| compound | space group | system | theory | remark | result |
|---|---|---|---|---|---|
| bare rutile SnO2(110) | - | surface O atom (bonded to 3 Sn; 1.3 Å below the surface's top heavy atom; one of 12 alike) | HSE06 ΔSCF on r²SCAN+rVV10 geometries | its lab check passed, but had no case like this | E$_{B}$(O 1s) (E$_{vac}$ = 0, calibrated to one experimental line) 537.50 eV; O 1s core-level shift with respect to the substrate line 0.50 eV |
| α-quartz SiO$_{2}$ | - | As$_{Si}$–B$_{Si}$, charge +1, spin 1/2, about C1 symmetry, nucleus: Si with 4 O at 1.59 to 1.70 Å, 1.7 Å from the atom with the most spin | DD-PBE0 on HSE06 geometries | HSE06, which gave the structure, may spread the hole too far; the isotropic part lacks core polarization | Fermi-contact hyperfine coupling a for silicon-29 21.4 MHz; b(²⁹Si) (A∥ = a + 2b) -0.68 MHz |
| ZrHfO$_{4}$ | Pc | C$_{O}$–Sr$_{Hf}$, polar orthorhombic phase, Hf and Zr in alternate (001) planes, charge +4, at a 3-fold site of O, C1 symmetry, local vibrational mode: the 2nd highest of 5 | r²SCAN | its lab check passed, but had no case like this; the structure changed as it relaxed | harmonic vibrational frequency 1451 cm^-1; harmonic LVM frequency (defect carbon as ¹³C instead of ¹²C) 1411 cm^-1 |
| As$_{2}$Se$_{3}$ | C2/m | W$_{i}$ defect | r²SCAN+rVV10 with HSE06 band edges | a lower state may be missing; spin-orbit coupling matters here, and is left out; less sure for a partly filled d or f shell; this method missed its lab check | (4+/2+) defect level above the top of the valence band 0.51 eV; (4+/2+) defect level below the bottom of the conduction band 0.55 eV; (2+/0) defect level above the top of the valence band 0.58 eV; (2+/0) defect level below the bottom of the conduction band 0.48 eV |
| beta-Si3N4 | P63/m | N on Si's site, charge -1, C1 symmetry, local vibrational mode: the highest of 2 found about its light atoms, mainly a stretch of N-N | RPBE at r²SCAN's lattice | the defect has a further local mode, which wasn't calculated; may lie within the host's longitudinal optical band | harmonic vibrational frequency 1105 cm^-1 |
| ZnGaInO$_{4}$ | P2/m | Sb$_{Ga}$ defect, with its cations ordered, net spin 1 μB at charge +1 and 0 μB at charge 0 | HSE06 | one charge is never the lowest (negative U) | generalised configuration coordinate offset ΔQ between the +1 and 0 charge states 3.40 amu^½ Å; maximum displacement of any atom between the q = +1 and q = 0 geometries 0.22 angstrom |
| clean (110) facet of W | - | full inhibitor layer of butyl(dimethylamino)dimethylsilane (bound by SiMe2(nBu)(NMe2) → SiC8H20N* + ½ H2), 1.48 nm² cell, 2.0 molecules per nm² | optB88-vdW//r²SCAN+rVV10 | r2SCAN+rVV10 missed its lab check on layers' densities and losses | average ΔE of reaction per molecule -1.34 eV; reaction energy for re-adsorption of the most weakly bound molecule -0.86 eV |
| CH$_{3}$CH$_{2}$C(a) → CH$_{3}$CHC(a) + H(a) on the Ir(111) facet | - | - | optB88-vdW//rev-vdW-DF2 | the same calculation in rev-vdW-DF2 missed its lab check | forward activation barrier from the adsorbed reactant 0.89 eV |
| hydrolytic cleavage of the silicon–carbon bond of the low-k organosilicate model compound Si(OSiH$_{3}$)$_{3}$-CH$_{3}$ by H$_{3}$O⁺ in aqueous acid | - | 3 further explicit waters, etchant at 1 mol/L, direct path with no adduct | LC-ωPBE-D3(BJ)/SMD//B3LYP-D4 | this method missed its lab check; probably too high, as the hydronium must stay beside the bond | Gibbs energy change ΔG for forming the prereaction complex from the separated reactants at 25 °C 42.7 kJ/mol; Gibbs energy of the transition state relative to the separated reactants (Si-O forms, Si-C breaks and 3 H transfers, 25 °C) 201.2 kJ/mol; G$_{rel}$ of the product complex (25 °C, reference: infinitely separated reactants) -38.4 kJ/mol |
| gaseous SiH(NEt2) | - | name: (diethylamido)hydridosilicon | ωB97M-V//ωB97X-D3(BJ) | not checked against measurements; more diffuse functions might bind the anion more | adiabatic electron affinity E$_{ea}$ 0.00 eV; vertical electron detachment energy of the anion 0.06 eV |
| gas-phase InOF fragmenting into InO and atomic fluorine | - | - | ωB97M-V//ωB97X-D3(BJ) | not checked against measurements | 0 K bond dissociation energy 3.88 eV |
| (2×1) Si(100) with one fluorine atom chemisorbed on each atom of the surface dimers | - | etch step (*O)2(*SiF)SiF + HF(g) → (*O)(*SiF)SiF2 + *OH (HF breaking the Si-O back bond; O inserted in two of its back bonds), 1.18 nm² cell | HSE06-D3(BJ)//r²SCAN+rVV10 | its k-points omit Γ, so the gap may be too wide | calculated HOMO–LUMO gap of the thin slab before the step, including surface states 2.03 eV; energy of the highest occupied state of the initial slab, referenced to vacuum -7.16 eV; energy of the lowest unoccupied state of the initial slab, referenced to vacuum -5.14 eV; calculated thin-slab band gap including surface states with the products adsorbed 2.07 eV |
| aqueous [Cu(C6H5O7)(OH)(H2O)]²⁻ | - | distorted square pyramidal, doublet, ligand bound by 1 alcohol OH and 2 carboxyl O, protonated at coordinated alcohol O; ligand, in any protonation state: citrate | ωB97M-V/SMD//B3LYP-D4 with no outer waters | - | net atomic charge of copper from intrinsic atomic orbitals 1.40 e; intrinsic atomic orbital charge on the citrate ligand -2.69 e; IAO partial charge of the OH ligand -0.79 e; OH2 ligand group charge from intrinsic atomic orbital analysis 0.08 e; most positive IAO partial charge among the hydrogen atoms 0.433 e; atomic spin population of copper 0.74 |
| HNEt2 adsorbed on bare monoclinic ZrO2(-111) | - | coverage 0.75 per nm², intact | ωB97M-V//r²SCAN+rVV10 | - | E$_{ads}$ (negative for stable adsorption) -1.65 eV |
| interstitial O at the tetragonal WSi$_{2}$(110)/Ti-terminated TiN(111) interface | - | one solute atom per 0.71 nm², matched at 4:9 surface cells, rotated by 0.2°, TiN strained by 1.2% and 0.4% | RPBE | the same calculation in r2SCAN missed its lab check; an idealized interface, with no sites tried inside the TiN; the conductor would break within itself first | Rice-Wang strengthening energy per solute atom (positive = strengthening, negative = embrittling), solute remaining on the TiN surface -3.05 eV |
| monoclinic HfO2 | P21/c | Al on Hf's site next to interstitial H, net spin 1 μB at charge +1 and 0 μB at charge 0 | r²SCAN | the same atoms are lower as another defect; one charge would lose its carrier to a band; the host itself traps this carrier about as well; this method missed its lab check | (+/0) defect level above the top of the valence band -0.08 eV; (+/0) defect level below the bottom of the conduction band 4.67 eV |
| gaseous Al2(C5H9O2)2(C4H9)4 (C5H9O2 has SMILES [O-]CC1CCCO1, C4H9 has SMILES [CH2-]C(C)C) | - | from the crystal with space group P-1, 1 formula unit per primitive cell | rev-vdW-DF2 | - | net dipole moment 0.00 D; mean Al–O bond distance 2.017 angstrom; mean Al–C bond distance 1.995 angstrom |
| gas-phase reaction InH2(OEt) → InH3 + MeCHO | - | - | PBE0-D3(BJ) | not checked against measurements; the saddle lies below the separated products | single-step barrier height in enthalpy at 298 K 101.1 kJ/mol; ΔS‡ (298 K, 1 bar), one step -10 J/(mol K) |
| SiBr2I2 adsorbed on Si-terminated Mo3Si(110) | - | - | detailed balance with unit sticking on RPBE//rev-vdW-DF2 | the same calculation in rev-vdW-DF2 missed its lab check on binding energies | log10 k$_{des}$(200 °C) in s⁻¹ 10.3; log10 k$_{des}$(300 °C) in s⁻¹ 11.5; log10 k$_{des}$(400 °C) in s⁻¹ 12.3 |
| amorphous In-Ga-Zn-O (In:Ga:Zn = 2:1:3) | - | O atom (bonded to 3 In and 1 Zn at 2.00 to 2.19 Å), defect-free, quenched sample 1 | HSE06 on r²SCAN geometries | such values missed their lab check; a learned potential made the glass | ¹⁷O quadrupole coupling constant (C_Q) 1.98 MHz |
| Mo(110)-(2×1)-O (θ = 1/2, 3-fold hollow sites) | - | surface O atom (bonded to 3 Mo, and to Hf of the adsorbate; 0.2 Å above the adsorbate-free surface's top heavy atom; one of 2 alike) beside reacted HfCp2Me2 (split into C11H13Hf (on O) and CH3 (on Mo)), coverage 0.89 per nm² | RPBE ΔSCF on r²SCAN+rVV10 geometries | its lab check passed, but had no case like this; other products may be lower | O 1s binding energy (referenced to the Fermi level, calibrated to one measured line) 530.56 eV |
| an isolated pair of neutral V and Zn atoms | - | lowest electronic state found, relative to the separate atoms | scalar-relativistic CCSD(T) | not checked against measurements | E$_{int}$ at R = 1.2 Å 36.80 eV; E$_{int}$ at R = 1.3 Å 24.48 eV; E$_{int}$ at R = 1.5 Å 11.28 eV; E$_{int}$ at R = 1.6 Å 7.746 eV; E$_{int}$ at R = 1.8 Å 3.645 eV; E$_{int}$ at R = 2 Å 1.486 eV |
| Si dangling bond backed by two O and one Si near the SiO$_{2}$/Si(001) interface (model 2) | - | 0.9 Å into the amorphous SiO2 from interface 1, total charge 0, reaction: Si-H + H2O → Si-OH + H2 | RPBE + transition-state theory with a kT/h prefactor | one path at one site in one model; the products have a lower arrangement; not checked against measurements | log10 k$_{r}$ (s⁻¹, ZPE-corrected, T = 125 °C) -2.1; log10 k$_{r}$ (s⁻¹, ZPE-corrected, T = 400 °C) 4.3 |
| O vacancy near the interface of SiO$_{2}$ on Si$_{0.75}$Ge$_{0.25}$(001) strained to Si | - | 0.7 Å into the amorphous SiO2 from interface 2, at a site bonded to 2 Si | HSE06 | one site in one model; this method missed its lab check | effective correlation energy U_eff at charge state +1 -1.50 eV |